r2SCAN predicts that tetragonal Ru2AlSi in P4/mmm has a worst-axis ρ0λ of 9.57 ×10⁻¹⁶ Ω m². r2SCAN+rVV10 gives AgTa2S4 in P3m1 a worst-axis ρ0λ of 387 ×10⁻¹⁶ Ω m². r2SCAN gives MnFeGa in Pnma a worst-axis ρ0λ of 34.0 ×10⁻¹⁶ Ω m². r2SCAN gives La2Pd5Zn12 in R-3m a worst-axis ρ0λ of 20.6 ×10⁻¹⁶ Ω m². r2SCAN gives BaPb3 in R-3m a worst-axis ρ0λ of 34.5 ×10⁻¹⁶ Ω m². r2SCAN gives orthorhombic Sm3Ir2Si2 in Cmcm a worst-axis ρ0λ of 54.4 ×10⁻¹⁶ Ω m². r2SCAN predicts that orthorhombic LaIn2 in Imma has a worst-axis ρ0λ of 31.2 ×10⁻¹⁶ Ω m² and a spin polarization P of the electric current of 18 %. r2SCAN predicts that orthorhombic BiNiTe in Pmn21 has a worst-axis ρ0λ of 16.7 ×10⁻¹⁶ Ω m². r2SCAN predicts that tetragonal Ba2Zn3In4Ge in P-4m2 has a worst-axis ρ0λ of 58.1 ×10⁻¹⁶ Ω m². r2SCAN gives orthorhombic VRu2Ir in Ama2 a worst-axis ρ0λ of 12.1 ×10⁻¹⁶ Ω m² and a spin polarization P of the electric current of 16 %. r2SCAN+rVV10 gives monoclinic Sc6Bi5Sb in C2/m a worst-axis ρ0λ of 53.4 ×10⁻¹⁶ Ω m². r2SCAN gives rhombohedral Sc4MgPdGa2 in R-3m a worst-axis ρ0λ of 28.4 ×10⁻¹⁶ Ω m². r2SCAN predicts that orthorhombic CaIrGe2 in Cmcm has a worst-axis ρ0λ of 26.1 ×10⁻¹⁶ Ω m². r2SCAN gives triclinic Mg2In6Sn in P-1 a worst-axis ρ0λ of 15.4 ×10⁻¹⁶ Ω m². r2SCAN predicts that tetragonal Sc2ZnIn in P4/mmm has a worst-axis ρ0λ of 16.1 ×10⁻¹⁶ Ω m². r2SCAN predicts that Li2MnTiSe4 in P2/m has a worst-axis ρ0λ of 178 ×10⁻¹⁶ Ω m² and a spin polarization P of the electric current of 100 %. r2SCAN predicts that monoclinic Ti4NbMn in C2/m has a worst-axis ρ0λ of 20.8 ×10⁻¹⁶ Ω m². r2SCAN gives tetragonal TiNb3Ru4 in P4/mmm a worst-axis ρ0λ of 22.2 ×10⁻¹⁶ Ω m². r2SCAN gives orthorhombic Ba2Pt2Sn in Immm a worst-axis ρ0λ of 77.4 ×10⁻¹⁶ Ω m². r2SCAN+rVV10 predicts that monoclinic La2SnTe in C2/c has a worst-axis ρ0λ of 136 ×10⁻¹⁶ Ω m². r2SCAN predicts that tetragonal BaCaLa2Ni in P4/mmm has a worst-axis ρ0λ of 36.2 ×10⁻¹⁶ Ω m². r2SCAN gives rhombohedral Zr2Co3Zn in R-3m a worst-axis ρ0λ of 12.6 ×10⁻¹⁶ Ω m² and a spin polarization P of the electric current of 27 %. r2SCAN gives CaRuGa4 in Pmma a worst-axis ρ0λ of 39.7 ×10⁻¹⁶ Ω m². r2SCAN predicts that tetragonal Co5Si in P4/mmm has a worst-axis ρ0λ of 16.7 ×10⁻¹⁶ Ω m² and a spin polarization P of the electric current of 42 %.